Simulation summary

r2SCAN+rVV10 gives a Pca2_1 HfO2 (111) slab in vacuum (5 cation layers) (in-plane lattice biaxially strained by +1.5%, c is the polar axis, negative face decorated with H⁺ and positive face with OH⁻, each at 1 per 46 Å²) (remark: not checked against measurements; sensitive to the arrangement of H; the k-mesh can miss a band edge) an ionization potential (IP) on the positive-polarization side of 6.79 eV, an E_vac − E_VBM at the negative polar surface of 6.17 eV, an EA of the positively polarized surface of 2.24 eV, an electron affinity (negative polarization face) of 1.62 eV and a calculated band gap (counting any surface states) of 4.55 eV.
HSE06 on r2SCAN+rVV10 geometries predicts that an unsupported (100) thin film of brookite-phase TiO2 with 6 cation layers (indices based on a 9.2 × 5.4 × 5.1 Å unit cell, bare surfaces) (remark: this method missed its lab check; the k-mesh can miss a band edge) has an ionization energy from the bulk VBM averaged over both surfaces of 8.78 eV.
one-shot HSE06 on r2SCAN+rVV10 orbitals and geometries predicts that a Pca2_1 ZrO2 (001) slab in vacuum (4 cation layers) (spontaneous polarization along c, positive termination gains 1 F⁻ and negative termination has 1 O swapped for F, both per 27 Å²) (remark: this method missed its lab check; the k-mesh can miss a band edge) has a bulk-referenced ionization potential of the positively polarized surface of 7.52 eV and an ionization energy (IE) from the bulk VBM at the face with negative polarization charge of 8.65 eV.
one-shot HSE06 on r2SCAN+rVV10 orbitals and geometries predicts that a substrate-free Hf0.5Zr0.5O2 film 5 cation layers thick, cut parallel to the (101) plane of the monoclinic P21/c crystal (plane-by-plane Hf/Zr ordering, uncovered surfaces) (remark: not checked against measurements; the k-mesh can miss a band edge) has an ionization energy of the surface with the higher vacuum level of 8.06 eV, an ionization energy of the surface with the lower vacuum level of 7.36 eV, an EEA on the high-vacuum-level side of the film of 2.42 eV, an electron affinity χ at the face with the lower vacuum level of 1.72 eV and a calculated band gap (counting any surface states) of 5.64 eV.
r2SCAN+rVV10 gives a freestanding (101)-oriented rutile SnO2 (P42/mnm) film 6 cation layers thick (uncapped, biaxial strain: -2%) (remark: not checked against measurements; the k-mesh can miss a band edge) a VBM depth below the mean vacuum level of the two faces of 7.66 eV, an electron affinity averaged over both surfaces of 6.05 eV and a calculated band gap (counting any surface states) of 1.61 eV.
one-shot HSE06 on r2SCAN+rVV10 orbitals and geometries predicts that an unsupported (101) nanosheet comprising 6 cationic layers of t-Hf0.5Zr0.5O2 (P42/nmc) (indexed on a 3.6 × 3.6 × 5.2 Å cell, Hf and Zr in alternate planes, bare, doped with 1 Ge for Hf per 45 Å² cell, dopants in the outermost cation layer) (remark: not checked against measurements; the k-mesh can miss a band edge) has an ionization energy of the surface near the dopants of 7.74 eV, an ionization energy at the surface far from the dopants of 7.78 eV, an electron affinity (E_vac − EC), near-dopant face of 2.24 eV, an electron affinity Eea of the film face away from the dopants of 2.27 eV and a calculated band gap (counting any surface states) of 5.51 eV.